DFT results

| Formula | Space group | Case | Theory | Result |
|---|---|---|---|---|
| AlB2-type B2Zr | P6/mmm | - | SCAN | density of states within about 0.2 eV of the Fermi level 0.105 states/eV per atom |
| tetragonal Al3CoPtRh3 | P4mm | - | MACE-MPA-0 (machine-learned potential) | lowest optical phonon at the zone centre (negative if imaginary) 74.98 cm⁻¹ |
| orthorhombic ClCs2CuI5Mn | Fmm2 | spins 120° spiral | PBEsol+U | largest spin moment on one atom 3.935 μB; energy relative to the parallel start 6.680 meV per Mn atom |
| tetragonal Al2CoHf2Ir2Ni | P-4m2 | - | PET-OMat-S (machine-learned potential) | formation energy -0.80 eV/atom |